First-principles data

Sr2ScNbO6 in Fm-3m, No. 225 was studied in N12, where its electron band mass equals 0.61 m_e. Within r²SCAN, Pb6CdSTe6 in R3m is found to have a calculated lowest direct bandgap of 0.939 eV. C11b Cr2Al (+2% [100] uniaxial strain) was studied in HSE12, where its lowest q = 0 optical phonon frequency ν_opt (minus sign if imaginary) equals 262.9 cm^-1. Within HSE, t-HfO2 is found to have a calculated energy band gap of 6.36 eV. Measurements on HfO2 (phase not stated) find a band gap of 5.9 eV. Within r²SCAN, Li3VSe2Te2 in Cmm2, No. 35 (remark: doubtful) is found to have a harmonic average of the effective mass of holes over crystal directions of 1.135 m_e. Sc2In2AlN5 in R3m, No. 160 was studied in PBEsol0, where its lowest q = 0 optical phonon frequency ν_opt (minus sign if imaginary) equals 89.19 cm^-1. VMn2 in I4/mmm was studied in r²SCAN, where its density of states within about 0.2 eV of the Fermi energy equals 1.056 states/eV per atom and its mean magnitude of the group velocity on the Fermi surface equals 3.321 10⁵ m/s. Within r²SCAN, Pt2PdCu3 in P4/mmm, No. 123 is found to have a V/N of 13.4 Å^3/atom. Within HSE, Ca2ZnNi2 in Immm, No. 71 (-0.8% (100) biaxial strain) is found to have a lowest q = 0 optical phonon frequency ν_opt (minus sign if imaginary) of 102.0 cm^-1. V2Ru in P-3m1, No. 164 was studied in HSE, where its calculated energy band gap equals 0.00 eV. Within GGA-PBEsol, In7Sn2 in P-31m, No. 162 (-0.8% (11-20) biaxial strain) is found to have a lowest q = 0 optical phonon frequency ν_opt (minus sign if imaginary) of 33.67 cm^-1. YNi2GeP in I4mm, No. 107 was studied in GGA-PBEsol, where its V/N equals 14.6 Å^3/atom. NbNi2 in Immm, No. 71 was studied in GGA-PBEsol, where its compression modulus equals 220 GPa. NaLi2BiBr6 in R-3, No. 148 (+0.75% (0001) biaxial strain) was studied in GGA-PBEsol (remark: without LO-TO splitting), where its highest-frequency Γ mode without LO–TO splitting equals 257 cm^-1. Within MS-PBEl, ordered NbW0.5Mo0.5 in F-43m, No. 216 is found to have a density of states within about 0.2 eV of the Fermi energy of 0.615 states/eV per atom and a mean magnitude of the group velocity on the Fermi surface of 7.796 10⁵ m/s. Within GGA-PBEsol, normal spinel MgAl2O4 (ε_biax = -2.4% in the (111) plane, all other strains zero) is found to have a calculated energy band gap of 5.60 eV.